Formula	Symmetry	Case	Method	Remark	Result
amorphous In-Ga-Zn-O (In:Ga:Zn = 1:4:1)	-	hydroxyl's O at interstitial H (charge +1)	r2SCAN with a full core hole	such values missed their lab check; a learned potential made the glass; some sites include a lasting rearrangement of the glass	mean O K-edge onset energy of the 6 sites coordinated by 1 In and 1 Ga (at a cross section of 0.25 Mb, 1 eV broadening, aligned to the experimental ZnO peak) 533.62 eV; mean O K-edge onset energy of the 3 sites coordinated by 1 In and 2 Ga (at a cross section of 0.25 Mb, 1 eV broadening, aligned to the experimental ZnO peak) 533.93 eV; O K-edge onset for O bonded to 1 In + 1 Ga + 1 Zn (σ = 0.25 Mb, 1 eV broadening, calibrated to expt. ZnO peak, avg. of 4 sites) 533.89 eV; O K-edge XAS centroid (528–548 eV, 1 eV broadening, calibrated to the measured ZnO peak, averaged over 32 sites) 539.51 eV; normalized first moment of the O K-edge XAS over 528–548 eV (1 eV broadening, energy axis aligned to the experimental ZnO peak, lowest of 32 sites) 538.80 eV; center of gravity of the O K-edge absorption spectrum between 528 and 548 eV (broadened by 1 eV, calibrated against the measured peak of ZnO, highest of 32 sites) 540.03 eV
zinc-blende boron nitride	-	Mg_B–Mg_B pair, charge 0, spin 1, about C2v symmetry, nucleus: B with 4 N at 1.50 to 1.63 Å, 3.44 Å from the atom with the most spin, mean of 2 alike	hybrid DFT (HSE06)	probably depends on the cell's size; in a test radical the isotropic part was over 25% off the all-electron value	a_iso(¹¹B) -5.83 MHz; dipolar hyperfine coupling T of ¹¹B (A∥ = a_iso + 2T) 0.44 MHz
aqueous cleavage of the Si-H bond of Si(OSiH3)(SiH3)2-H (a cluster model of silicon's native oxide) by F⁻ with NH4⁺	-	3 additional explicit water molecules, 1 M preassociated etchant, associative pathway	ωB97M-V/C-PCM//B3LYP-D4	this method missed its lab check	complexation free energy at 25 °C (reactant complex minus separated reactants) 21.5 kJ mol⁻¹; ΔG_IM relative to the sum of the isolated reactants (adduct intermediate, T = 25 °C) 27.7 kJ mol⁻¹; free energy of the Si–H cleavage/H-transfer transition state TS2 at 25 °C relative to the reactants at infinite separation 76.8 kJ mol⁻¹; relative Gibbs energy of the post-reaction complex (25 °C, separated reactants as zero) -49.8 kJ mol⁻¹
clean c-TaN(100) with a distorted structure	-	F atom (bonded to C; one of 2 alike) of intact adsorbed CHF3, adsorption density 0.65 nm⁻²	r2SCAN on r2SCAN+rVV10 geometries	the thin slab distorts; the surface is metastable, as it has a lower form; the hole is probably overscreened in this small cell	net Bader charge of the core-ionized fluorine atom, core-hole charge included -0.04 e; change in adsorbate Bader electron population from the ground state to the core-hole state (overestimates electron transfer) 0.50
Pt(CH₂CHCH₂)₂ + HI → Pt(CH₂CHCH₂)I + CH₃CHCH₂ protolysis transition state in the gas phase	-	2-step reaction in the singlet state, step 1	ωB97X-D3(BJ)	-	imaginary-mode wavenumber (magnitude) 157 cm^-1; d(Pt–H) of the additional bond between the reactants 1.64 Å; Mayer bond order for the additional inter-reactant Pt-H bond 0.48; Hirshfeld fragment charge (first reactant) 0.20 e
the aqueous cleavage of the Si-O bond of Si(OH)3-OB(OH)2 (a cluster model of borosilicate glass) by HF with HCl	-	3 further explicit waters, etchant at 1 mol/L, its parts already together, associative path	ωB97M-V/SMD//B3LYP-D4	this method missed its lab check; the change with temperature is unreliable	ΔG‡(80 °C, largest rise from reactants or any earlier minimum) 62.8 kJ mol⁻¹; per-bond log10 TST rate (rate in s⁻¹) for 1 M preassociated etchant at T = 80 °C 3.6
ligand redistribution AlH(CH₃)₂(g) + BBr₃(g) → AlH(CH₃)Br(g) + BBr₂CH₃(g)	-	-	PW6B95-D3(BJ)//ωB97X-D3(BJ)	not checked against measurements	activation enthalpy at 298 K relative to the separated reactants on the singlet surface -0.8 kJ mol⁻¹
amorphous In-Ga-Zn-O (In:Ga:Zn = 3:2:1)	-	O atom (bonded to 3 In and 1 Zn; 3.31 Å from the defect) at interstitial H (charge -1; as H on metal; nearest metals In at 1.9 Å, In at 2.2 Å, In at 2.7 Å, In at 2.8 Å and Ga at 2.9 Å)	DFT (r2SCAN)	not checked against measurements; a learned potential made the glass; usually not the lowest form at this charge; without the cell's charged background, about 0.2 eV higher per unit of positive charge; with the core hole its sign may differ	initial-state ΔBE(O 1s) vs. the O mean in the defect-free film -0.02 eV; O 1s binding energy shift in the initial-state approximation, relative to the same atom without the defect -0.36 eV
tetragonal SrTiO3	I4/mcm	Re on Ti's site, charge +1, spin 1, about C1 symmetry, nucleus: O with 1 Ti at 1.97 Å, 1 Re at 1.98 Å and 2 Sr at 2.72 to 2.73 Å, 1.98 Å from the atom with the most spin	PBEsol on HSE06 geometries	some of the distortion may be the host's own	¹⁷O A_iso 0.99 MHz; uniaxial hyperfine constant b of the oxygen-17 nucleus (A∥ = a + 2b) 3.26 MHz; eQV_zz/h at the ¹⁷O nucleus -2.76 MHz; Voronoi atomic spin population ρ 0.102 electrons
non-crystalline In-Ga oxide of metal composition In:Ga = 3:1	-	In atom (neighbours O at 2.00, 2.04, 2.10 and 2.14 Å; nearest metal Ga at 3.25 Å; 2.12 Å from the defect) at an O vacancy (charge +2; the missing O was bonded to 3 In and 1 Ga; nearest metals In at 2.1 Å, In at 2.2 Å, In at 2.6 Å, Ga at 2.6 Å and In at 3.6 Å)	r2SCAN ΔSCF	not checked against measurements; a learned potential made the glass; without the cell's charged background, about 0.2 eV higher per unit of positive charge	In 3d chemical shift in binding energy, referenced to the average of all In sites in the defect-free film 0.46 eV
Fe interstitial in hydrogenated amorphous silicon nitride (a-SiN:H, 20 at.% H)	-	most stable site in each amorphous cell, cell-averaged	r2SCAN+rVV10 on r2SCAN geometries	not checked against measurements; the glass is a bond-switching model; the guest binds to a flaw of the glass in some cells	transition level (0/2+) above E_v 1.30 eV; acceptor level (1-/0) above E_v 2.58 eV
the aqueous cleavage of the Al-O bond of AlCl2(H2O)-OAl(OH)2(H2O) (a cluster model of Al2O3) by F⁻	-	3 further explicit waters, etchant at 1 mol/L, a path on which the metal first binds the new group	ωB97M-V/SMD//B3LYP-D4	this method missed its lab check; includes the metal's uptake of water; the metal may hold too few waters; forms with a further bridge, which can be much lower, were left out	complexation free energy at 25 °C (reactant complex minus separated reactants) -27.1 kJ mol⁻¹; relative Gibbs energy of TS1 (Al-F bond forming and H transfer, 25 °C, separated reactants taken as zero) 3.1 kJ mol⁻¹; Gibbs free energy change from the separated reactants to the bond-intact intermediate bearing a new non-water ligand on the metal center at 25 °C -66.4 kJ mol⁻¹; free energy of the second transition state (Al–O bond breaking) relative to the isolated reactants at 25 °C -17.6 kJ mol⁻¹; relative Gibbs energy of the post-reaction complex (25 °C, separated reactants as zero) -48.6 kJ mol⁻¹
H adatom on the Rh(211) surface with an initial CO areal density of 5.6 nm⁻²	-	in-plane cell area 1.07 nm²	rev-vdW-DF2	-	shortest H–Rh bond length between adsorbate and surface 1.75 Å
hafnium diboride	P6/mmm	solute Nb atoms, chemical-potential range limited by precipitation of the pure elements or by vacancies forming spontaneously, without other compounds as competing phases	DFT (r2SCAN)	this method missed its lab check; may not be converged with the cell's size; this route is in doubt	equilibrium activation energy Q for diffusion via Hf vacancies in the Hf-rich limit, measured from its lowest-energy site 11.37 eV; equilibrium activation energy for diffusion by the Hf vacancy mechanism, relative to its most stable site (B-rich limit) 8.16 eV
SiO₂ on the basal planes of 4H-SiC	-	O vacancy with added 2 H (charge 0; 1.0 Å into the amorphous SiO2 from the interface at the Si face (0001) of 4H-SiC; nearest its centre are H at 0.9 Å, H at 1.0 Å and Si at 1.7 Å) in a stack	PBEsol on HSE06 geometries	atoms' shifts narrowly missed their lab check; one small model of the interface	initial-state contribution to the defect-induced Si 2p binding-energy shift of an atom 3.5 Å from the defect's center 0.02 eV; mean initial-state Si 2p core-level shift (CLS) in binding energy due to the defect for 2 atoms at 3.8 Å from its centre -0.06 eV; initial-state contribution to the defect-induced Si 2p binding-energy shift of an atom 4.0 Å from the defect's center -0.01 eV
step Al(CH₃)₂* + ZrI₄* → Al(CH₃)₂I* + ZrI₃* on ZrAl₃(110) (D0_23 structure, Al-terminated)	-	-	r2SCAN+rVV10//rev-vdW-DF2	the same calculation in rev-vdW-DF2 missed its lab check; close to its periodic image, so may depend on the cell's size; only an estimate, as no saddle converged	barrier height from the separately adsorbed reactants 0.60 eV
amorphous In-Zn oxide (In:Zn = 2:1)	-	In atom (bonded to 5 O; 2.84 Å from the defect) at an O vacancy (charge +2; the missing O was bonded to 3 In; nearest metals In at 2.1 Å, In at 2.5 Å, In at 2.8 Å, Zn at 3.0 Å and Zn at 3.3 Å)	LAK on r2SCAN geometries	such values missed their lab check, which had only other elements; a learned potential made the glass; includes a lasting rearrangement of the glass	¹¹⁵In NMR quadrupolar coupling parameter C_Q 210 MHz
TaC	Fm-3m	dissolved Be, rich limits set by the pure elements or spontaneous vacancies, ignoring other compounds	DFT (r2SCAN)	this method missed its lab check; this route is in doubt	equilibrium activation energy Q for diffusion via Ta vacancies in the Ta-rich limit, measured from its lowest-energy site 7.37 eV; equilibrium activation energy for diffusion by the Ta vacancy mechanism, relative to its most stable site (C-rich limit) 6.22 eV
2H-MoS2	P63/mmc	C on S's site, net spin 0 μB at charge 0 and 1 μB at charge -1	DD-r2SCAN	such values missed their lab check	Franck–Condon energy E_FC in final charge state 0, from the ground-state geometry of initial charge state -1 0.10 eV; HR factor, q = 0, starting at the q = -1 geometry 3.3; ħΩ (charge 0, 0/-1 configuration coordinate) 31 meV; Franck–Condon energy E_FC in final charge state -1, from the ground-state geometry of initial charge state 0 0.14 eV; HR factor, q = -1, starting at the q = 0 geometry 3.6; ħΩ (charge -1, 0/-1 configuration coordinate) 39 meV
cubic gallium arsenide	-	O_As–Si_As pair, charge -1, spin 1/2, about C1 symmetry, nucleus: Ga with 4 As at 2.44 to 2.46 Å, 4.03 Å from the atom with the most spin	hybrid DFT (HSE06)	this charge is never the stable one; the isotropic part lacks core polarization	⁶⁹Ga isotropic hyperfine coupling 142 MHz; ⁶⁹Ga anisotropic hyperfine parameter b (A∥ = a + 2b) 5.74 MHz
SiHCl₃(ads) → SiHCl₂(ads) + Cl(ads) on MoSi₂(112) (tetragonal, Si termination, I precoverage 5.6 nm⁻²)	-	in-plane cell area 1.24 nm²	r2SCAN+rVV10//rev-vdW-DF2	the same calculation in rev-vdW-DF2 missed its lab check on clean surfaces' barriers; the barrier may be too high, as the path starts above the reactants' lowest state; the surface itself rearranges; the layer rearranges into a higher form than its reference, and a lower one may exist; the search may have missed a lower arrangement of the layer; it binds differently on the clean surface	transition-state destabilization relative to the clean surface, both energies referenced to the gas (positive = less stable) 1.27 eV
α-quartz germanium dioxide	-	point defect Al_Ge, charge +1, spin 1, about C2 symmetry, nucleus: Ge with 4 O at 1.73 to 1.76 Å, 4.02 Å from the atom with the most spin, mean of 2 alike	hybrid DFT (HSE06)	-	⁷³Ge quadrupolar coupling constant -16.6 MHz; electric field gradient asymmetry parameter 0.55; Voronoi atomic spin population ρ 0.000 electrons
TiO₂(101) (anatase, clean surface)	-	Cl atom (bonded to Si, and to Ti of the surface) of intact adsorbed SiMe3Cl, adsorption density 0.86 nm⁻²	PBEsol ΔSCF on r2SCAN+rVV10 geometries	not checked against measurements; at best metastable, as a reacted form is lower	Cl 2p3/2 XPS chemical shift from Cl bound to Si in gas-phase chlorotrimethylsilane (TMSCl) -0.23 eV
B2H6 adsorbed on bare hexagonal La2O3(0001)	-	coverage 0.83 per nm², reacted: 1 of its B on 1 O, 3 of its H on 1 La, 1 of its B on 1 La, rearranged, and in the adsorbate 1 B-H bond opened	ωB97M-V//r2SCAN+rVV10	not checked against measurements; other products may be lower	adsorption energy with surface reaction, referenced to the gas-phase molecule (exothermic negative) -1.80 eV